Simulation summary

antipolar o-ZrO2 (Pbca) with 12.5% Gd cation substitution compensated by 3.12% vacancies on the O sublattice, zero stress, one Zr28Gd4O62 special quasirandom structure (SQS)
functional: r2SCAN+rVV10
effective coordination number of Gd: 6.8
average bond distance of Gd to its bonded neighbors: 2.321 Å
effective coordination number of Zr: 6.6
average bond distance of Zr to its bonded neighbors: 2.142 Å
effective coordination number of O: 3.4
average bond distance of O to its bonded neighbors: 2.154 Å

gadolinium- and fluorine-doped tetragonal Hf0.5Zr0.5O2 (space group P42/nmc) with Gd on 6.25% of the cation sites and F on 3.12% of the anion sites, zero stress, one Hf15Zr15Gd2O62F2 special quasirandom structure (SQS)
functional: r2SCAN+rVV10
effective coordination number of Gd: 7.6
average bond distance of Gd to its bonded neighbors: 2.329 Å
effective coordination number of Hf: 6.4
average bond distance of Hf to its bonded neighbors: 2.128 Å
effective coordination number of Zr: 6.8
average bond distance of Zr to its bonded neighbors: 2.158 Å

t-phase HfO2 (P42/nmc) with 12.5% Gd (cation-site basis) and 3.12% compensating O vacancies (O-site basis), in-plane lattice fixed to the polar phase's (111) plane at -2% biaxial strain, most stable orientation of this phase, one Hf28Gd4O62 special quasirandom structure
functional: r2SCAN+rVV10
remark: the tetragonal cell is distorted, and is tetragonal only on average
effective coordination number of Gd: 7.7
average bond distance of Gd to its bonded neighbors: 2.353 Å
effective coordination number of Hf: 6.7
average bond distance of Hf to its bonded neighbors: 2.129 Å
effective coordination number of O: 3.5
average bond distance of O to its bonded neighbors: 2.149 Å

antipolar o-HfO2 (Pbca) with 6.25% Gd cation substitution compensated by 1.56% vacancies on the O sublattice, zero stress, one Hf30Gd2O63 special quasirandom structure (SQS)
functional: r2SCAN+rVV10
effective coordination number of Gd: 6.9
average bond distance of Gd to its bonded neighbors: 2.314 Å
effective coordination number of Hf: 6.7
average bond distance of Hf to its bonded neighbors: 2.128 Å
effective coordination number of O: 3.4
average bond distance of O to its bonded neighbors: 2.133 Å

Gd/Ce co-doped ZrO2 (12.5/6.25 cat.%, antipolar o-phase, Pbca) with 3.12% of its O sites vacant for charge balance, zero stress, one Zr26Gd4Ce2O62 special quasirandom structure (SQS)
functional: r2SCAN+rVV10
remark: the antipolar phase is strongly distorted
effective coordination number of Gd: 6.8
average bond distance of Gd to its bonded neighbors: 2.330 Å
effective coordination number of Zr: 6.7
average bond distance of Zr to its bonded neighbors: 2.148 Å
effective coordination number of Ce: 7.2
average bond distance of Ce to its bonded neighbors: 2.311 Å

antipolar o-Hf0.5Zr0.5O2 (Pbca) with 6.25% Gd cation substitution compensated by 1.56% vacancies on the O sublattice, in-plane lattice fixed to the polar phase's (111) plane at +2% biaxial strain, most stable orientation of this phase, one Hf15Zr15Gd2O63 special quasirandom structure
functional: r2SCAN+rVV10
effective coordination number of Gd: 6.5
average bond distance of Gd to its bonded neighbors: 2.315 Å
effective coordination number of Hf: 6.7
average bond distance of Hf to its bonded neighbors: 2.145 Å
effective coordination number of Zr: 6.6
average bond distance of Zr to its bonded neighbors: 2.158 Å

antipolar orthorhombic (Pbca) ZrO2 with Gd on 6.25% of the cation sites and compensating vacancies on 1.56% of the O sites, clamped to the polar phase's (111) plane at 0% biaxial strain, in its own lowest orientation, one quasi-random Zr30Gd2O63 cell
functional: r2SCAN+rVV10
effective coordination number of Gd: 6.4
average bond distance of Gd to its bonded neighbors: 2.295 Å
effective coordination number of Zr: 6.7
average bond distance of Zr to its bonded neighbors: 2.148 Å
effective coordination number of O: 3.4
average bond distance of O to its bonded neighbors: 2.152 Å

monoclinic (P21/c) ZrO2 with Gd on 3.12% and Ga on 3.12% of cation sites and compensating vacancies on 1.56% of O sites, zero stress, one Zr30GdGaO63 special quasirandom structure (SQS)
functional: r2SCAN+rVV10
effective coordination number of Gd: 6.8
average bond distance of Gd to its bonded neighbors: 2.284 Å
effective coordination number of Zr: 6.6
average bond distance of Zr to its bonded neighbors: 2.139 Å
effective coordination number of Ga: 4.5
average bond distance of Ga to its bonded neighbors: 1.956 Å

orthorhombic Pca2_1 Hf0.5Zr0.5O2 with Gd and Si on 12.5% and 6.25% of the cation sites and compensating V_O on 3.12% of the O sites, zero stress, one Hf13Zr13Gd4Si2O62 special quasirandom structure (SQS)
functional: r2SCAN+rVV10
remark: a more distorted form of the stress-free polar phase is lower
effective coordination number of Gd: 6.9
average bond distance of Gd to its bonded neighbors: 2.319 Å
effective coordination number of Hf: 6.3
average bond distance of Hf to its bonded neighbors: 2.116 Å
effective coordination number of Zr: 6.4
average bond distance of Zr to its bonded neighbors: 2.135 Å

vacancy-compensated Gd-doped ZrO2 (monoclinic, P21/c) with 12.5% Gd on cation sites and 3.12% vacancies on O sites, in-plane lattice fixed to the polar phase's (111) plane at +2% biaxial strain, most stable orientation of this phase, one Zr28Gd4O62 special quasirandom structure
functional: r2SCAN+rVV10
effective coordination number of Gd: 6.7
average bond distance of Gd to its bonded neighbors: 2.316 Å
effective coordination number of Zr: 6.5
average bond distance of Zr to its bonded neighbors: 2.135 Å
effective coordination number of O: 3.3
average bond distance of O to its bonded neighbors: 2.146 Å

(Gd, Nb) co-doped monoclinic HfO2 (P21/c) with 6.25% Gd and 6.25% Nb on the cation sites, zero stress, one Hf28Gd2Nb2O64 special quasirandom structure (SQS)
functional: r2SCAN+rVV10
effective coordination number of Gd: 6.8
average bond distance of Gd to its bonded neighbors: 2.274 Å
effective coordination number of Hf: 6.7
average bond distance of Hf to its bonded neighbors: 2.127 Å
effective coordination number of Nb: 6.4
average bond distance of Nb to its bonded neighbors: 2.043 Å

(Gd, Nb) co-doped monoclinic ZrO2 (P21/c) with 12.5% Gd and 12.5% Nb on the cation sites, zero stress, one Zr24Gd4Nb4O64 special quasirandom structure (SQS)
functional: r2SCAN+rVV10
effective coordination number of Gd: 6.7
average bond distance of Gd to its bonded neighbors: 2.279 Å
effective coordination number of Zr: 6.7
average bond distance of Zr to its bonded neighbors: 2.145 Å
effective coordination number of Nb: 6.3
average bond distance of Nb to its bonded neighbors: 2.042 Å